HSE06 hybrid DFT gives Sr3TaN3 (Cmcm, orthorhombic) (on the lattice of Ca3TaN3) a calculated minimum direct band gap of 2.033 eV.
HISS gives In3Al3NP5 (P3m1) a calculated minimum direct band gap of 0.657 eV and a direction-averaged hole mass mh (harmonic mean) of 0.332 mₑ.
r2SCAN+D4 predicts that SbI3Br2Cl6 (P-1, triclinic) (at 4.5 GPa) has a calculated minimum direct band gap of 1.135 eV.
HSE06 hybrid DFT gives MgCN2 (Pnma) a calculated minimum direct band gap of 5.722 eV.
HSE06 hybrid DFT predicts that ScIn3AlN5 (R3m, rhombohedral) (+1% uniaxial strain along [1-100]) has a calculated minimum direct band gap of 1.453 eV, a strain energy of 0.753 meV per atom and a uniaxial stress (+ tensile, − compressive) of 1.709 GPa.
r2SCAN+D4 gives ordered Mg0.2Cd0.8Se (I-4, tetragonal) a calculated minimum direct band gap of 1.499 eV.
DFT-LDA gives TeSe2 (C2, monoclinic) (at 4 GPa) (remark: doubtful: the gap is so narrow that the bands may be crossed or inverted) a calculated minimum direct band gap of 0.054 eV.
HLE16 predicts that GaO (gallium monoxide) (Immm, orthorhombic) (at 2 GPa) has a calculated minimum direct band gap of 2.620 eV.
TASK predicts that Si4C3Ge (I-42m) (+1.6% uniaxial strain along [001], other dimensions held) has a calculated minimum direct band gap of 0.617 eV.
PBEsol0 predicts that Ca6ZrSe8 (Fm-3m, cubic) (at 2 GPa) has a calculated minimum direct band gap of 3.037 eV.
PBEsol+D3(BJ) gives hexagonal InGaO3 (-2.25% uniaxial strain along [11-20]) a calculated minimum direct band gap of 1.875 eV. In the lab, unstrained InGaO3 (β-Ga2O3 type, C2/m) shows a band gap of 3.3 eV (approximate).
HSEsol gives ordered In0.5Ga0.5Te (P3m1, trigonal) (-1.2% biaxial strain in the (0001) plane) a calculated minimum direct band gap of 1.096 eV.
DD-r2SCANH gives CaMg3O4 (Cmmm) a calculated minimum direct band gap of 7.386 eV.
r2SCAN meta-GGA predicts that LiNbTe2 (P63/mmc, hexagonal) has a calculated minimum direct band gap of 0.996 eV.
DFT (PBEsol) predicts that CsAuS (Cmcm, orthorhombic) has a calculated minimum direct band gap of 1.904 eV.
B3PW91 predicts that InGa5Sb6 (Pmm2, orthorhombic) has a calculated minimum direct band gap of 0.764 eV.